Relaxed structures from a DFT study of Al(CH3)3 adsorbed on Mo(321) precovered with 1.8 acac per nm²

They can include metastable forms and reference structures, such as a clean host or a free molecule. Learned potentials proposed many of the starting structures, and made any amorphous part.

A slab (AlC18H30Mo99O6), relaxed in rev-vdW-DF2 with the first 45 atoms held:
154
Lattice="13.6343 0 0 -5.9991 12.2436 0 0 0 27.5" pbc="T T F"
Mo 0 0 6
Mo 2.363 1.36 6
Mo 4.727 2.721 6
Mo 7.09 4.081 6
Mo 9.453 5.442 6
Mo -1.818 6.802 6
Mo 0.545 8.162 6
Mo 2.909 9.523 6
Mo 5.272 10.883 6
Mo 9.271 0.291 6.841
Mo 11.635 1.652 6.841
Mo 0.364 3.012 6.841
Mo 2.727 4.373 6.841
Mo 5.09 5.733 6.841
Mo 7.453 7.093 6.841
Mo -3.818 8.454 6.841
Mo -1.454 9.814 6.841
Mo 0.909 11.175 6.841
Mo 4.908 0.583 7.683
Mo 7.272 1.943 7.683
Mo 9.635 3.304 7.683
Mo -1.636 4.664 7.683
Mo 0.727 6.025 7.683
Mo 3.09 7.385 7.683
Mo 5.454 8.745 7.683
Mo 7.817 10.106 7.683
Mo -3.454 11.466 7.683
Mo 0.545 0.875 8.525
Mo 2.909 2.235 8.525
Mo 5.272 3.595 8.525
Mo 7.635 4.956 8.525
Mo 9.998 6.316 8.525
Mo -1.272 7.677 8.525
Mo 1.091 9.037 8.525
Mo 3.454 10.397 8.525
Mo 5.817 11.758 8.525
Mo 9.817 1.166 9.366
Mo 12.18 2.526 9.366
Mo 0.909 3.887 9.366
Mo 3.272 5.247 9.366
Mo 5.636 6.608 9.366
Mo 7.999 7.968 9.366
Mo -3.272 9.328 9.366
Mo -0.909 10.689 9.366
Mo 1.454 12.049 9.366
Mo 3.086 0.126 10.227
Mo 5.448 1.484 10.216
Mo 7.824 2.831 10.218
Mo 10.178 4.192 10.218
Mo -1.098 5.558 10.221
Mo 1.271 6.91 10.223
Mo 3.632 8.278 10.217
Mo 6.005 9.623 10.212
Mo -5.271 11.002 10.213
Mo 12.378 0.395 11.027
Mo 8.217 5.852 11.044
Mo -3.076 7.204 11.027
Mo 4.023 11.293 11.037
Mo 1.101 1.785 11.076
Mo 3.475 3.155 11.076
Mo 5.838 4.501 11.075
Mo -0.712 8.588 11.076
Mo 1.661 9.938 11.067
Mo 6.189 7.484 11.849
Mo 8.005 0.686 11.861
Mo 10.364 2.049 11.915
Mo -0.928 3.405 11.886
Mo 1.435 4.78 11.887
Mo 3.807 6.152 11.92
Mo 8.552 8.854 11.912
Mo -2.719 10.229 11.921
Mo -0.355 11.611 11.892
Mo 6.552 10.474 12.741
Mo 3.658 0.979 12.776
Mo 6.032 2.343 12.765
Mo 8.37 3.712 12.768
Mo 10.77 5.056 12.769
Mo -0.527 6.401 12.79
Mo 1.813 7.759 12.768
Mo 4.224 9.153 12.774
Mo -4.718 11.887 12.791
Mo 12.887 1.236 13.54
Mo 1.616 2.665 13.452
Mo 3.953 3.992 13.502
Mo 6.314 5.374 13.451
Mo -2.535 8.026 13.54
Mo -0.189 9.419 13.479
Mo 2.121 10.785 13.457
Mo 8.718 6.771 13.572
Mo 4.515 12.197 13.559
Mo 6.209 0.197 14.217
Mo 8.525 1.541 14.32
Mo 10.85 3.025 14.284
Mo 4.435 7.051 14.262
Mo 6.728 8.323 14.346
Mo -4.618 9.831 14.268
Mo -2.154 10.987 14.267
Mo -0.319 4.183 14.373
Mo 1.96 5.661 14.368
C 11.774 0.569 15.598
C -3.636 7.441 15.618
C 10.303 0.679 15.803
C 12.777 1.637 15.75
O -1.337 2.965 15.841
C 8.52 7.527 15.818
C -2.64 8.52 15.755
O -3.11 9.849 15.8
O 9.767 1.996 15.896
O 3.148 6.596 15.885
O 7.966 8.838 15.922
H 6.161 11.844 15.936
H 3.108 3.5 15.989
O 0.755 5.178 16.008
H 10.394 6.482 15.972
H 4.741 4.271 16.124
H 0.73 0.359 16.471
H 1.118 2.092 16.524
H -1.019 7.294 16.475
H -0.69 9.04 16.53
H 4.481 2.583 16.638
C 4.022 3.587 16.617
C 0.311 1.356 16.668
H 8.329 5.563 16.705
C -1.468 8.274 16.68
H 4.079 10.972 16.684
H 6.869 6.564 16.839
C 7.97 6.588 16.875
H 2.643 12.011 16.857
C 3.744 12.002 16.869
C 2.921 6.823 17.161
C 0.834 5.402 17.302
H 3.461 8.856 17.345
H 4.822 7.742 17.547
H -0.017 1.396 17.726
H -1.797 8.313 17.736
H -1.243 5.303 17.768
C 3.756 7.886 17.786
H 10.088 0.076 17.871
C 1.894 6.154 17.856
H 8.281 6.918 17.884
H -0.381 3.796 18.043
C -0.289 4.888 18.136
Al 3.575 4.213 18.451
H 5.617 5.834 18.843
H 1.784 6.416 18.91
H 3.625 7.931 18.873
H 1.54 2.634 19.003
H -0.159 5.154 19.191
C 4.942 5.222 19.459
C 2.342 3.14 19.557
H 2.938 2.348 20.046
H 5.575 4.482 19.98
H 4.518 5.869 20.244
H 1.878 3.723 20.37

A slab (AlC18H30Mo99O6), relaxed in rev-vdW-DF2 with the first 45 atoms held:
154
Lattice="13.6343 0 0 -5.9991 12.2436 0 0 0 32.5" pbc="T T F"
Mo 0 0 6
Mo 2.363 1.36 6
Mo 4.727 2.721 6
Mo 7.09 4.081 6
Mo 9.453 5.442 6
Mo -1.818 6.802 6
Mo 0.545 8.162 6
Mo 2.909 9.523 6
Mo 5.272 10.883 6
Mo 9.271 0.291 6.841
Mo 11.635 1.652 6.841
Mo 0.364 3.012 6.841
Mo 2.727 4.373 6.841
Mo 5.09 5.733 6.841
Mo 7.453 7.093 6.841
Mo -3.818 8.454 6.841
Mo -1.454 9.814 6.841
Mo 0.909 11.175 6.841
Mo 4.908 0.583 7.683
Mo 7.272 1.943 7.683
Mo 9.635 3.304 7.683
Mo -1.636 4.664 7.683
Mo 0.727 6.025 7.683
Mo 3.09 7.385 7.683
Mo 5.454 8.745 7.683
Mo 7.817 10.106 7.683
Mo -3.454 11.466 7.683
Mo 0.545 0.875 8.525
Mo 2.909 2.235 8.525
Mo 5.272 3.595 8.525
Mo 7.635 4.956 8.525
Mo 9.998 6.316 8.525
Mo -1.272 7.677 8.525
Mo 1.091 9.037 8.525
Mo 3.454 10.397 8.525
Mo 5.817 11.758 8.525
Mo 9.817 1.166 9.366
Mo 12.18 2.526 9.366
Mo 0.909 3.887 9.366
Mo 3.272 5.247 9.366
Mo 5.636 6.608 9.366
Mo 7.999 7.968 9.366
Mo -3.272 9.328 9.366
Mo -0.909 10.689 9.366
Mo 1.454 12.049 9.366
Mo 3.087 0.125 10.225
Mo 5.46 1.47 10.221
Mo 7.819 2.836 10.221
Mo 10.169 4.192 10.223
Mo -1.101 5.558 10.213
Mo 1.269 6.913 10.224
Mo 3.629 8.272 10.22
Mo 6 9.632 10.211
Mo -5.27 11.001 10.216
Mo 8.207 5.858 11.044
Mo -3.079 7.206 11.031
Mo 1.659 9.937 11.049
Mo 4.007 11.283 11.03
Mo 12.383 0.414 11.072
Mo 1.114 1.779 11.061
Mo 3.477 3.153 11.071
Mo 5.849 4.5 11.071
Mo -0.711 8.579 11.077
Mo -0.916 3.416 11.845
Mo 8.006 0.697 11.926
Mo 10.366 2.061 11.925
Mo 1.429 4.776 11.884
Mo 3.802 6.147 11.913
Mo 6.184 7.487 11.856
Mo 8.544 8.86 11.916
Mo -2.727 10.228 11.924
Mo -0.361 11.574 11.864
Mo 3.69 0.965 12.783
Mo 6 2.326 12.77
Mo 8.382 3.743 12.782
Mo 10.769 5.039 12.76
Mo -0.544 6.402 12.777
Mo 1.819 7.793 12.762
Mo 4.22 9.117 12.758
Mo 6.525 10.497 12.778
Mo -4.704 11.879 12.786
Mo 12.908 1.296 13.464
Mo 1.603 2.646 13.451
Mo 3.936 3.985 13.458
Mo 6.296 5.365 13.459
Mo -2.544 8.015 13.537
Mo -0.2 9.445 13.457
Mo 8.707 6.777 13.568
Mo 2.174 10.851 13.578
Mo 4.557 12.095 13.552
Mo 6.184 0.153 14.35
Mo 8.472 1.696 14.262
Mo 10.983 2.846 14.276
Mo -0.367 4.269 14.322
Mo 4.416 7.014 14.278
Mo -4.646 9.829 14.264
Mo -2.125 10.994 14.281
Mo 1.964 5.639 14.363
Mo 6.717 8.306 14.357
C 9.967 7.421 15.599
C 3.443 11.527 15.593
C 10.454 0.356 15.743
C -2.665 8.495 15.745
O 9.992 1.693 15.779
C 8.49 7.521 15.819
O -3.119 9.827 15.784
C 1.969 11.64 15.831
O 7.435 0.712 15.903
O 3.085 6.581 15.9
O 7.948 8.833 15.929
O 0.703 5.15 15.964
H 10.358 6.461 15.957
H 3.831 10.569 15.961
H 12.414 0.821 16.534
H -1.09 7.225 16.484
H -0.697 8.955 16.506
H 6.008 11.333 16.56
C 11.598 0.1 16.7
H 8.295 5.557 16.705
C -1.502 8.225 16.671
H 1.688 9.705 16.758
H 6.851 6.577 16.873
C 7.951 6.586 16.887
C 1.444 10.761 16.949
H 0.351 10.853 17.03
C 2.844 6.761 17.185
C 0.729 5.41 17.256
H 4.044 8.52 17.36
H -1.353 5.054 17.594
H 11.247 0.205 17.744
H -1.826 8.295 17.728
C 1.733 6.2 17.823
H 8.291 6.912 17.887
C 3.852 7.585 17.914
H 1.888 11.065 17.915
H -0.296 3.695 18.006
C -0.378 4.796 18.044
H 4.817 7.051 17.966
H 1.646 6.391 18.893
H 3.525 7.823 18.933
H -0.362 5.116 19.092
H 2.226 4.047 19.962
H 2.276 2.378 20.578
C 2.149 3.432 20.872
H 1.11 3.527 21.237
H 3.869 6.403 21.433
Al 3.415 3.978 22.274
C 4.043 5.84 22.362
H 5.118 5.903 22.596
H 4.971 2.192 23.233
H 3.525 6.384 23.17
C 4.044 2.671 23.596
H 3.322 1.859 23.769
H 4.29 3.125 24.568
